According to DFT-PBEsol, a neutral Pt self-interstitial (Pt_i) in Cu1 Pt4 Se8 (#166) (26 atoms per supercell) has a DOS within ~0.4 eV of E_F of 0.285 states/eV per atom.

At the DFT (LDA) level, the (11-20) surface of Ti2InN (R-3m) (9.2 Å film) (remark: doubtful: it includes the strain energy of another functional's geometry) shows a surface energy of 2.1 J/m^2.

At the DFT-PBEsol level, Al2 As5 Ga3 (100) (#119) (8.0 Å thick film) shows a conduction band minimum below the vacuum level of 4.2 eV.

According to DFT-r2SCAN, a sheet of I2 Se2 Zr1 has a conduction band minimum below the vacuum level of 4.4 eV.

According to PET-OMat-S (machine-learned potential), LaPt4Ni (P6/mmm) has an average volume per atom of 18 Å³ per atom.

At the DFT-HSE06 level, Al6 Nb1 Ti5 (001) (#71) (5.9 Å thick film) shows a theoretical energy gap of 0.0 eV.

At the AM05 level, a Ni-on-Zn substitution (Ni_Zn) in C1 Fe1 La2 Zn1 (#123) (1 of 6 replaced) (remark: doubtful) shows a cell spin magnetic moment of 2.86 μB.

According to DFT-r2SCAN, Al1 As2 Ga2 P1 (010) (#44) (7.9 Å thick film) has a ⟨d_NN⟩ of 2.386 Å, a slab thickness d between the centres of the outermost atoms of 6.481 Å and a shortest nearest-neighbor distance of 2.331 Å.

According to DFT-r2SCAN, the (001) surface of BaSiO3 (P212121) (6.2 Å film) has a theoretical smallest valence-to-conduction band gap at the same k-point of 4.696 eV.

According to PBEsol+D3(BJ), Cl1 Li1 (11-20) (#194) (10.6 Å thick film) has an ionization potential of 7.9 eV.

According to r2SCAN+D3(BJ), a sheet of Bi2 Sb4 Se1 Te8 (#12) (2-layer) has an ionization potential of 5.0 eV.

At the DFT-PBEsol level, an Al-on-Pt substitution (Al_Pt) in Ca2 Pt3 Sn1 (#166) (1 of 12 replaced) shows a substitutional energy of 0.4 eV.

At the SOGGA level, C substituting for B in Sc3TlB (R-3m) (1 in 7) shows a DOS within ~0.4 eV of E_F of 0.902 states/eV per atom.

At the DFT-PBEsol level, a Te-on-Cl substitution (Te_Cl) (site 1 of 2) in Ag1 Cl6 Cs2 Pb1 (#87) (1 of 18 replaced) shows an a-axis length of 7.521 Å, a c of 10.74 Å, a doped-site bond distance d_avg, averaged over the 2 nearest neighbours of 2.803 Å and a change in average atomic volume of 2.032 %.

According to DFT-PBEsol, an Al-on-Ni substitution (Al_Ni) (next to 1 Co and 11 Ni) in Co1 Ni8 (#139) (1 of 24 replaced) has a DOS within ~0.4 eV of E_F of 1.339 states/eV per atom, a near-E_F spin polarization of -61.39 %, a cell spin magnetic moment of 17.34 μB and a largest local magnetic moment (spin contribution) of 1.770 μB.

According to DFT-HSE06, the (100) surface of Co3Pt4Ni (I4/mmm) (9.4 Å film) has a magnetization M of 1.2 μB/atom.